Simulation summary

1. 4H-SiC, aluminum-aluminum pair (Al(Si)–Al(Si)), 4H polytype, charge -1, spin 1/2, on the hexagonal site of Si and the hexagonal site of Si, about Cs symmetry, nucleus: Si with 4 C at 1.87 to 1.90 Å, 4.77 Å from the atom with the most spin, mean of 2 alike: DD-PBE0 on HSE06 geometries (remark: rough, as it's sensitive to the k-mesh; the isotropic part lacks core polarization) A_iso(²⁹Si) 14.1 MHz, ²⁹Si anisotropic HFCC A_aniso (A∥ = A_iso + 2A_aniso) -2.97 MHz
2. Si, tin-sulfur pair (Sn(Si)–S(Si)), charge +1, spin 1/2, about C3v symmetry, nucleus: Si with 4 Si at 2.35 to 2.36 Å, 8.12 Å from the atom with the most spin, mean of 3 alike: DD-PBE0 on HSE06 geometries (remark: probably depends on the cell's size; the isotropic part lacks core polarization) A_iso(²⁹Si) -9.91 MHz, ²⁹Si anisotropic HFCC A_aniso (A∥ = A_iso + 2A_aniso) -0.24 MHz